| Formula | System | Functional | Remark | Bader charge of that N [e] |
|---|---|---|---|---|
| one N atom replacing one O atom in a-InGaZnO$_{4}$ at a reduced density of 5.24 g/cm³ | net defect charge 0, nitrogen forming bonds of 1.86 and 1.89 Å to gallium and 1.96 Å to zinc | r2SCAN | a learned potential made the glass | -1.17 |
| substitutional nitrogen impurity (N_O) in an amorphous oxide of In and Zn in the atomic ratio 1:2 | total charge 0, r(N–Zn) = 1.93 Å, r(N–In) = 2.08 Å and 2.10 Å | r2SCAN | a learned potential made the glass | -1.13 |